{"compound": "InGaZnO4 in the amorphous state", "system": "In atom (bonded to 5 O; to 6 O without the defect; 2.37 Å from the defect) at an O vacancy holding one H (charge -1; as H on metal; the missing O was bonded to 2 Ga and 1 Zn; nearest metals In at 2.0 Å, In at 2.1 Å, In at 2.4 Å, Ga at 2.8 Å and Ga at 3.5 Å)", "method": "HSE06 on r2SCAN geometries", "remark": "such values missed their lab check, which had only other elements; a learned potential made the glass; it may ionize in a larger cell; metals trap two of the electrons, and in HSE06 such forms are almost never as stable as charge +1", "C_Q(¹¹⁵In) [MHz]": -365}